First-principles data

Task: estimate the rSCAN result for Co3Cr (Pm-3m).
Answer: formation energy 0.31 eV/atom

Q: What does r2SCAN give for CaSiP2O8 (C2/m)?
A: The formation energy is -2.79 eV/atom.

Task: estimate the PBEsol result for TaAu2Cu (P4mm).
Answer: formation energy -0.03 eV/atom

Task: estimate the HSE06 result for V6CN2 (P312).
Answer: formation energy -0.96 eV/atom

Q: What does PET-MAD-S 1.6 (machine-learned potential) give for InCu2Au (P4/mmm)?
A: The formation energy is -0.04 eV/atom.

Q: What does MACE-MPA-0 (machine-learned potential) give for Mg3HgS2SeTe (Cm)?
A: The formation energy is -0.93 eV/atom.

Q: What does LDA give for In2SiO (R-3m)?
A: The formation energy is -0.47 eV/atom.

Q: What does WC give for GaLiNa2I4 (I4/mmm)?
A: The formation energy is -1.16 eV/atom.